Simulation summary

1. MgCN2 (magnesium carbodiimide) in #166: r2SCAN+rVV10 calculated band gap 4.22 eV
2. monoclinic digallium trisulfide, Na_i defect: DFT (r2SCAN) volume that one added Na atom takes up 43.5 Å³, change of the cell's net moment with one Na atom added 0.00 μB
3. Ca2Ga2Se2S3 in #164, (0001) slab: r2SCAN+rVV10 surface energy 0.12 J/m²
4. Th3InC2 in #194, (10-10) slab: DFT (r2SCAN) surface energy 1.10 J/m²
5. CaDy2Te4 in #10: r2SCAN+rVV10 density 6.11 g/cm³, energy above competing phases 14 meV/atom [observed: CaDy2Te4 (rhombohedral): density 6.08 g/cm³]
6. Hf7MoO16 in #1: r2SCAN0 calculated band gap 4.33 eV
7. Mg3Si2 in P4/mbm, interstitial O: revTPSS volume that one added O atom takes up 1.5 Å³, change of the cell's net moment with one O atom added 0.00 μB
8. Hf2Ga3Al in Cmmm, (130) surface: DFT (r2SCAN) surface energy 1.64 J/m²